Calculated properties

fluorine-terminated silicon (100) in the 2×1 reconstruction (one F at each end of every dimer), recoil ejection of SiF from the surface, kick 25° from the outward normal at a random open azimuth to the group SiF as a whole, which has 3 Si-Si bonds to the surface and whose Si lies 1.51 Å below the highest atom, 1.18 nm² cell at 0 K, one trajectory after a recoil of 8.762 eV
functional: r2SCAN molecular dynamics
kinetic energy of the SiF along the normal (at 125.2 fs): 0.62 eV
kinetic energy of the SiF along the normal (at 159.79 fs): 0.46 eV
kinetic energy of the SiF along the normal (at 199.02 fs): 0.37 eV

gas-phase ion-pair dissociation e⁻ + COBr₂ → CBr₂⁺ + O⁻ + e⁻
functional: r2SCAN-D4//ωB97X-D3(BJ)
remark: not checked against measurements
thermochemical threshold energy at 0 K: 14.48 eV

baddeleyite-type hafnium oxide, point defect Moᵢ, defect charge +1, electron spin 1/2, point symmetry ~C1
functional: r2SCAN on HSE06 geometries
net spin on all the Hf atoms: 0.03 electrons
net spin on all the Mo atoms: 0.78 electrons
net spin on all the O atoms: 0.19 electrons

Si₃Ge:Ga (P-4m2, [Ga] = 2.5×10²⁰ cm⁻³, 2.08% of Ge sites), neutral dopants arranged periodically in an ordered alloy, fixed undoped r2SCAN cell, without spin-orbit interaction
functional: DFT (r2SCAN)
remark: not checked against measurements
Fermi level below the valence band edge (undoped host with as many holes in rigid bands): 0.147 eV
density of states at the Fermi level (undoped host with as many holes in rigid bands): 2.9e+21 per eV per cm³

w-aluminum nitride, point defect v_N, charge +2, spin 1/2, about C3v symmetry, nucleus: Al with 4 N at 1.86 to 1.93 Å, 5.1 Å from the atom with the most spin, mean of 3 alike
functional: PBEsol on HSE06 geometries
remark: the isotropic part lacks core polarization
isotropic ²⁷Al hyperfine coupling a: 3.35 MHz
axial ²⁷Al hyperfine coupling b (A∥ = a + 2b): 0.45 MHz

cubic dysprosium oxide, point defect Ta_Dy, Wyckoff 24d, CN = 6 (O), d_avg = 2.28 Å
functional: DD-RSH-CAM
distance from the Ta atom to its nearest neighbour, O (charge -1): 1.94 Å
displacement of the Ta atom from the lattice site (charge -1): 0.59 Å

polar orthorhombic (Pca21) HfO₂ with Ga on 18.8% of the cation sites and compensating vacancies on 4.69% of the O sites, zero stress, single Hf₂₆Ga₆O₆₁ SQS, single domain, axis 1 ∥ long axis, axis 3 ∥ P (fluorite reference)
functional: DFT (LDA)
remark: not checked against measurements
elastic constant C11: 311 GPa
elastic constant C22: 349 GPa
elastic constant C33: 339 GPa
elastic constant C23: 120 GPa
elastic constant C13: 102 GPa
elastic constant C12: 133 GPa

OH/H-terminated Ge(100)-(2×1) (one of each per dimer, all OH on the same side of the dimer row), band of the bend of GeH bonded to three Ge (2 modes per cell) at the reacting site after the step O-H* + MoO2Cl2 → O-MoO2Cl* + HCl, simulation cell of 1.3 nm²
functional: DFT-PBEsol
remark: the product may have lower forms
harmonic wavenumber (intensity-weighted mean): 530 cm-1

bare Ru(0001), reaction Ru(chd)(CO)3 → Ru(chd)(CO)2* + CO* (Ru(chd)(CO)3 = tricarbonyl(1,3-cyclohexadiene)ruthenium) at a full inhibitor layer of (dimethylamino)trimethylsilane (bound by SiMe3(NMe2) → SiC5H14N* + ½ H2; 1.9 per nm²), 1.57 nm² cell
functional: rev-vdW-DF2//r2SCAN+rVV10
remark: not checked against measurements; the inhibitors move aside, over an unknown barrier; the top may be a constrained point on the way into the layer
transition-state energy (relative to the separated reactants): -0.22 eV
shift of the transition-state energy by the inhibitor (inhibited less uninhibited surface, each at its best site): 3.22 eV

ruthenium on the Al sublattice at the Σ3 (112)[1-10] symmetric tilt grain boundary in NiAl with the CsCl structure, segregant areal density 4.98 nm^-2
functional: PBEsol + Landauer transport
remark: the same calculation in r2SCAN missed its lab check on pure metals' clean boundaries; a lower, rearranged form isn't counted; the solute changed the boundary's structure; may not be converged
specific resistance added to the clean boundary's: 0.724 fΩ m²
specific resistance: 1.00 fΩ m²
mean electron reflection probability: 51.3 %
Landauer conductance per area: 0.5110 ×10¹⁵ S/m²

aqueous conversion of [Sn(NH2OH)(H2O)5]²⁺ (distorted pentagonal pyramidal, singlet, ligand bound by 1 O on N, protonated at amine N) to [Sn(NH2OH)(H2O)3]²⁺ (seesaw, singlet, ligand bound by 1 O on N, protonated at amine N), balanced by liquid water; ligand, in any protonation state: hydroxylamine
functional: LC-ωPBE-D3(BJ)/SMD//B3LYP-D4 with no outer waters
remark: not checked against measurements
standard Gibbs energy change at 25 °C: -14.0 kJ/mol

the gas-phase dissociation SiF4(NHMe2)⁻ (in loosely held pieces) → SiF4⁻ + HNMe2
functional: ωB97M-V//ωB97X-D3(BJ)
remark: not checked against measurements; the ion is at best metastable; a dipole-bound anion wouldn't show in this basis
dissociation energy at 0 K: 0.30 eV

amorphous In-Ga-Zn oxide (In:Ga:Zn = 2:1:2), O atom (bonded to 1 In, 1 Ga and 1 Zn at 1.83 to 2.08 Å), defect-free, quenched sample 1
functional: r2SCAN with semicore states
remark: such values missed their lab check; a learned potential made the glass
quadrupole coupling C_Q of ¹⁷O: 5.40 MHz

gas-phase ion-pair formation e⁻ + InMe2(SiMe3) → InMe2⁻ + SiMe3⁺ + e⁻
functional: PBE0-D3(BJ)//ωB97X-D3(BJ)
remark: not checked against measurements
thermochemical threshold energy at 0 K: 7.63 eV

a-SiO₂ (4.1 OH/nm²), N atom (in a molecule with no bond to the surface; bonded to 2 C; accepting an H bond from O) of intact adsorbed imidazole, coverage 0.69 × 10¹⁴ cm⁻²
functional: PBEsol ΔSCF on r2SCAN+rVV10 geometries
remark: not checked against measurements; one small patch, and a learned potential made the glass; the surface is metastable, as it has a lower form
core-level N 1s binding-energy shift (relative to N bonded to 2 C in gaseous imidazole): 0.24 eV

InGaZnO₄ in the amorphous state, O atom (bonded to 2 In and 1 Zn; 3.68 Å from the defect) at an O vacancy (charge 0; the missing O was bonded to 3 In; nearest metals In at 1.7 Å, In at 1.8 Å, In at 2.1 Å, Zn at 3.1 Å and In at 3.2 Å)
functional: HSE06 on r2SCAN geometries
remark: such values missed their lab check; a learned potential made the glass
quadrupole coupling C_Q of ¹⁷O: 3.72 MHz